Simulation summary

loss of H⁺ from [Mg(C6H5O7)(H2O)3]⁻ to give [Mg(C6H5O7)(OH)(H2O)2]²⁻ in aqueous solution, ligand, in any protonation state: citrate
functional: ωB97M-V/C-PCM//B3LYP-D4 with no outer waters and a literature proton hydration energy
remark: the same calculation in ωB97M-V/SMD missed its lab check
acid ionization constant (pK_a) at 25 °C: 14.8

acid dissociation [Ge(C6H4O2)2(H2O)2] ⇌ [Ge(C6H4O2)2(OH)(H2O)]⁻ + H⁺ in water, ligand, in any protonation state: catecholate
functional: PBE0-D3(BJ)/SMD//B3LYP-D4 with no outer waters and a literature proton hydration energy
remark: the same calculation in ωB97M-V/SMD missed its lab check; the method's mean absolute error on like measurements is 4.1 log units
acid ionization constant (pK_a) at 25 °C: -0.4

dissociation of aqueous [Ce(C4H5O6)(H2O)6]²⁺ into [Ce(C4H4O6)(H2O)6]⁺ and H⁺, ligand, in any protonation state: L-tartrate
functional: ωB97M-V/SMD//B3LYP-D4 with 12 explicit outer waters
remark: this method missed its lab check; the method's mean absolute error on like measurements is 1.6 log units
acid ionization constant (pK_a) at 25 °C: 5.2
standard molar Gibbs energy of reaction at 25 °C: 29.9 kJ mol⁻¹

aqueous equilibrium [Zn(C10H12N2O8)]²⁻ + H2O ⇌ [Zn(C10H12N2O8)(OH)]³⁻ + H⁺, ligand, in any protonation state: ethylenediaminetetraacetate
functional: r²SCAN-D4/SMD//B3LYP-D4 with 12 explicit outer waters
remark: the same calculation in ωB97M-V/SMD missed its lab check; the method's mean absolute error on like measurements is 2.6 log units
acid ionization constant (pK_a) at 25 °C: 11.2

acid dissociation [Pb(C2H6O7P2)(H2O)3] ⇌ [Pb(C2H5O7P2)(H2O)3]⁻ + H⁺ in water, ligand, in any protonation state: 1-hydroxyethane-1,1-diphosphonate
functional: ωB97M-V/SMD//B3LYP-D4 with 12 explicit outer waters
remark: this method missed its lab check; the method's mean absolute error on like measurements is 1.6 log units
acid ionization constant (pK_a) at 25 °C: 3.8
standard molar Gibbs energy of reaction at 25 °C: 21.7 kJ mol⁻¹

the aqueous equilibrium [Fe(C4H4O6)(H2O)3] + H2O ⇌ [Fe(C4H4O6)(OH)(H2O)3]⁻ + H⁺, ligand, in any protonation state: L-tartrate
functional: ωB97M-V/C-PCM//B3LYP-D4 with no outer waters and a literature proton hydration energy
remark: the same calculation in ωB97M-V/SMD missed its lab check
acid ionization constant (pK_a) at 25 °C: 10.3

the aqueous equilibrium [Ce(C6H5O7)(H2O)6] ⇌ [Ce(C6H5O7)(OH)(H2O)4]⁻ + H2O + H⁺, ligand, in any protonation state: citrate
functional: r²SCAN-D4/SMD//B3LYP-D4 with no outer waters and a literature proton hydration energy
remark: the same calculation in ωB97M-V/SMD missed its lab check; the method's mean absolute error on like measurements is 4.0 log units; Ce's f orbital was held fixed, which can move it by several kJ/mol
acid ionization constant (pK_a) at 25 °C: 11.1

the aqueous equilibrium [Sn(C2H4NO2)(OH)3(H2O)] ⇌ [Sn(C2H4NO2)(OH)4]⁻ + H⁺, ligand, in any protonation state: glycinate
functional: ωB97M-V/SMD//B3LYP-D4 with 12 explicit outer waters
remark: this method missed its lab check; the method's mean absolute error on like measurements is 1.6 log units
acid ionization constant (pK_a) at 25 °C: 3.9
standard molar Gibbs energy of reaction at 25 °C: 22.5 kJ mol⁻¹

aqueous-phase conversion of [Fe(H3SiO4)(H2O)5]⁺ to [Fe(H3SiO4)(OH)(H2O)4] with release of H⁺, ligand, in any protonation state: silicate
functional: r²SCAN-D4/SMD//B3LYP-D4 with 12 explicit outer waters
remark: the same calculation in ωB97M-V/SMD missed its lab check; the method's mean absolute error on like measurements is 2.6 log units
acid ionization constant (pK_a) at 25 °C: 6.5

acid dissociation [Au(C3H3O4)(H2O)] ⇌ [Au(C3H3O4)(OH)]⁻ + H⁺ in water, ligand, in any protonation state: malonate
functional: ωB97M-V/SMD//B3LYP-D4 with no outer waters and a literature proton hydration energy
remark: this method missed its lab check; the method's mean absolute error on like measurements is 4.1 log units
acid ionization constant (pK_a) at 25 °C: 3.8
standard molar Gibbs energy of reaction at 25 °C: 21.7 kJ mol⁻¹

acid dissociation [Ca(SO4)(H2O)7] ⇌ [Ca(SO4)(OH)(H2O)5]⁻ + H2O + H⁺ in aqueous solution, ligand, in any protonation state: sulfate
functional: PBE0-D3(BJ)/SMD//B3LYP-D4 with 12 explicit outer waters
remark: the same calculation in ωB97M-V/SMD missed its lab check; the method's mean absolute error on like measurements is 2.2 log units
acid ionization constant (pK_a) at 25 °C: 11.7